First-principles data

According to r2SCAN+rVV10, the reaction Al-O + HCl → Al-Cl + H-O of one molecule with one Al-O bond in amorphous-phase HfAl₂O₅ (for one representative 1.85 Å Al–O bond, attacked Al coordinated by 4 O, leaving O by 3 Al, at 119° and 121° to the breaking bond) (remark: this method missed its lab check on reaction energies; a learned potential made the glass; other bonds change too; the search is unsure in glasses with a metal; the molecule falls apart with no barrier; includes a lasting rearrangement of the glass) has a ΔG_rxn (25 °C, each gas at 1 bar) of 2.33 eV, a ΔG_rxn (400 °C, each gas at 1 bar) of 2.94 eV and a ΔG_rxn (900 °C, each gas at 1 bar) of 3.72 eV.
According to r2SCAN+rVV10, the reaction Y-O + NH3 → Y-NH2 + H-O of one molecule with one Y-O bond in amorphous-phase Y₂O₃ (for one 2.12 Å bond chosen for a low-energy transition state, attacked Y bonded to 5 O, leaving O bonded to 4 Y at 96°, 98° and 160° to that bond) (remark: this method missed its lab check on reaction energies; a learned potential made the glass; other bonds change too; the search is unsure in glasses with a metal; the attacked bond doesn't fully break) has a ΔG_rxn (25 °C, each gas at 1 bar) of 0.04 eV, a ΔG_rxn (400 °C, each gas at 1 bar) of 0.69 eV and a ΔG_rxn (900 °C, each gas at 1 bar) of 1.51 eV.
According to r2SCAN+rVV10, the reaction Zn-O + H2O → Zn-OH + H-O of one molecule with one Zn-O bond in amorphous ZnSnO3 (at one 1.98 Å bond picked for a low product, with the attacked Zn bonded to 5 O, and the leaving O to 2 Zn and 2 Sn at angles of 94°, 102° and 108° to the bond) (remark: this method missed its lab check on reaction energies; a learned potential made the glass; other bonds change too; the search is unsure in glasses with a metal; the attacked bond doesn't fully break) has a ΔG_rxn (25 °C, each gas at 1 bar) of 0.11 eV, a ΔG_rxn (400 °C, each gas at 1 bar) of 0.78 eV and a ΔG_rxn (900 °C, each gas at 1 bar) of 1.63 eV.
According to r2SCAN+rVV10, the reaction P-O + H2S → P-SH + H-O of one molecule with one P-O bond in phosphosilicate glass with one P to eight Si (modelled as Si32P4O74) (at one 1.59 Å bond picked for a low transition state and for a low product, with the attacked P bonded to 4 O, and the leaving O to 1 P and 1 Si at an angle of 136° to the bond) (remark: this method missed its lab check on reaction energies; the glass is a bond-switching model) has a ΔG_rxn (25 °C, each gas at 1 bar) of 0.45 eV, a ΔG_rxn (400 °C, each gas at 1 bar) of 1.05 eV and a ΔG_rxn (900 °C, each gas at 1 bar) of 1.80 eV.